Computed values

According to a photodiode's simulation (drift-diffusion, with HSE06's gap and AMSET on r²SCAN's bands), beta-K2SO4-type dibarium silicate has a photodiode f<sub>3dB</sub> of 0.12 GHz, a bandwidth × quantum efficiency of 0.02 GHz, a photodiode saturation current density of 54.7 A/cm² and a QE (λ = 193 nm) of 13 %. At the a photodiode's simulation (drift-diffusion, with HSE06's gap and AMSET on r²SCAN's bands) level, MgCdGe<sub>2</sub>P<sub>4</sub> in I-4, No. 82 shows a photodiode f<sub>3dB</sub> of 18.59 GHz, a bandwidth × quantum efficiency of 18.59 GHz, a photodiode saturation current density of 1888.5 A/cm² and a QE (λ = 213 nm) of 100 %. According to a photodiode's simulation (drift-diffusion, with HSE06's gap and AMSET on r²SCAN's bands), K<sub>4</sub>TeO<sub>4</sub> in P-1, No. 2 has a photodiode f<sub>3dB</sub> of 0.192 GHz, a bandwidth × quantum efficiency of 0.19 GHz, a photodiode saturation current density of 13.3 A/cm² and a QE (λ = 213 nm) of 100 %. According to a photodiode's simulation (drift-diffusion, with HSE06's gap and carriers and r²SCAN+rVV10's spectrum), Ag<sub>2</sub>Ga<sub>2</sub>TeS<sub>3</sub> in C2, No. 5 (remark: for evenly absorbed light, since the calculation absorbs none) has a photodiode f<sub>3dB</sub> of 16.03 GHz and a photodiode saturation current density of 5068.8 A/cm². At the a photodiode's simulation (drift-diffusion, with HSE06's gap and AMSET on r²SCAN's bands) level, BaAgBiSe<sub>3</sub> in P2<sub>1</sub>/m, No. 11 shows a photodiode f<sub>3dB</sub> of 1.06 GHz, a bandwidth × quantum efficiency of 1.06 GHz, a photodiode saturation current density of 130.4 A/cm² and a QE (λ = 355 nm) of 100 %. According to a photodiode's simulation (drift-diffusion, with HSE06's gap and carriers and r²SCAN's spectrum), Bi<sub>3</sub>O<sub>2</sub>S<sub>3</sub> in C2/m, No. 12 (wavelength: 980, thickness: 1500, diameter: 20, bias: 2, gap: HSE06, bands: hse06) has a photodiode f<sub>3dB</sub> of 3.26 GHz, a QE (λ = 980 nm) of 99 %, a bandwidth × quantum efficiency of 3.24 GHz and a photodiode saturation current density of 2255.9 A/cm². According to a photodiode's simulation (drift-diffusion, with HSE06's gap and AMSET on r²SCAN's bands), Hg3ZrTe2Cl6 in P21/c has a photodiode f<sub>3dB</sub> of 0.75 GHz, a bandwidth × quantum efficiency of 0.75 GHz, a photodiode saturation current density of 94.8 A/cm² and a QE (λ = 266 nm) of 100 %. According to a photodiode's simulation (drift-diffusion, with HSE06's gap and AMSET on r²SCAN's bands), Ca<sub>2</sub>Sb<sub>2</sub>S<sub>5</sub> in P2<sub>1</sub>/c, No. 14 has a photodiode f<sub>3dB</sub> of 2.46 GHz, a bandwidth × quantum efficiency of 2.46 GHz, a photodiode saturation current density of 202.3 A/cm² and a QE (λ = 355 nm) of 100 %.